First-principles data

At the PET-OMat-S (machine-learned potential) level, C8MoNb4Si3 [P3m1] shows a ΔE_f of 0.18 eV atom⁻¹.
At the GGA-PBEsol level, BrCa4HP2 [R-3m] shows a ΔE_f of -1.24 eV atom⁻¹.
According to HSE, Zr2FeNi9 [P4/mmm] has a ΔE_f of -0.33 eV atom⁻¹.
At the SOGGA level, B2Co3Ni [Fmm2] (remark: doubtful: it includes the strain energy of another functional's geometry) shows a ΔE_f of -0.32 eV atom⁻¹.
At the LAK level, NiPt2RuSi4 [Pm] (remark: doubtful: it includes the strain energy of another functional's geometry) shows a ΔE_f of -0.56 eV atom⁻¹.
According to r²SCAN, Mo6PbSn [Pm-3] has a ΔE_f of 0.24 eV atom⁻¹.
According to GGA-PBEsol, O6PtSbTl [P312] has a ΔE_f of -1.02 eV atom⁻¹.
At the SevenNet-0 (machine-learned potential) level, Ba3O4Pb [Amm2] shows a ΔE_f of -2.24 eV atom⁻¹.
At the DFT-LDA level, CdPb2S6Sn3 [C2/m] (remark: doubtful: it includes the strain energy of another functional's geometry) shows a ΔE_f of -0.55 eV atom⁻¹.
At the MACE-MPA-0 (machine-learned potential) level, HfLaO6P [P312] shows a ΔE_f of -3.02 eV atom⁻¹.
According to PET-OMat-S (machine-learned potential), SnCo2SeS2 [C2/m] has a ΔE_f of -0.32 eV atom⁻¹.
According to HSE, Si2Te [Cmcm] (remark: doubtful: it includes the strain energy of another functional's geometry) has a ΔE_f of -0.01 eV atom⁻¹.
According to MACE-MPA-0 (machine-learned potential), MoCu3 [P63/mmc] has a ΔE_f of 0.34 eV atom⁻¹.
At the HSE level, N2NbTa [Pm] (Pm chemical order, 42% hetero-pairs) (remark: doubtful: it includes the strain energy of another functional's geometry) shows a ΔE_f of -1.34 eV atom⁻¹.
According to mBEEF, In7P6Sb [R3m] (remark: doubtful: it includes the strain energy of another functional's geometry) has a ΔE_f of -0.26 eV atom⁻¹.
At the rVV10 level, AuSn [P4/mmm] shows a ΔE_f of -0.05 eV atom⁻¹. Experiment gives AuSn (hexagonal, P63/mmc) a formation enthalpy of -30.5 kJ/mol (298 K).
According to DFT-LDA, CoFeGeRu [P3m1] (P3m1 chemical order, 67% hetero-pairs) (remark: doubtful: it includes the strain energy of another functional's geometry) has a ΔE_f of -0.09 eV atom⁻¹.
According to TPSS, AgPt2S4 [P2/m] (remark: doubtful: it includes the strain energy of another functional's geometry) has a ΔE_f of -0.22 eV atom⁻¹.
According to SG4, GaLiSTe [P3m1] (remark: doubtful: it includes the strain energy of another functional's geometry) has a ΔE_f of -0.35 eV atom⁻¹.
At the DFT-LDA level, cubic CNb (remark: doubtful: it includes the strain energy of another functional's geometry) shows a ΔE_f of -0.62 eV atom⁻¹. Measurements on it find a formation enthalpy of -33.2 kcal/mol, or -0.72 eV/atom (298 K).
At the r²SCAN level, Au2TiZn [P4/mmm] shows a ΔE_f of -0.38 eV atom⁻¹.
At the r²SCAN level, AlAuO6Ti2 [P4/mmm] shows a ΔE_f of -2.02 eV atom⁻¹.
At the GGA-PBEsol level, NiAg6 [R-3m] shows a ΔE_f of 0.14 eV atom⁻¹.
At the HSE level, EuPtAl2 [Cmcm] shows a ΔE_f of -0.93 eV atom⁻¹.
At the GGA-PBEsol level, Pd3Se6Te2Zr [P1] shows a ΔE_f of -0.51 eV atom⁻¹.
According to DFT-LDA, F4O2Rb2Te [I4/m] (remark: doubtful: it includes the strain energy of another functional's geometry) has a ΔE_f of -2.30 eV atom⁻¹.
At the r2SCAN+SOC level, Mo5NbTa2 [I4/mmm] shows a ΔE_f of -0.16 eV atom⁻¹.
At the DFT-LDA level, AsScZr2 [Cmcm] (remark: doubtful: it includes the strain energy of another functional's geometry) shows a ΔE_f of -0.75 eV atom⁻¹.
According to PET-MAD-S 1.6+D3(BJ) (machine-learned potential), Be2Cd2Se3Te [C2] has a ΔE_f of -0.73 eV atom⁻¹.
According to MACE-MPA-0 (machine-learned potential), Cu5Nb8Ru3 [P4mm] has a ΔE_f of 0.00 eV atom⁻¹.
According to r²SCAN, CuRhTi [Cmcm] has a ΔE_f of -0.53 eV atom⁻¹.
At the PET-OMat-S (machine-learned potential) level, CCr2N2Ta [P3m1] shows a ΔE_f of -0.50 eV atom⁻¹.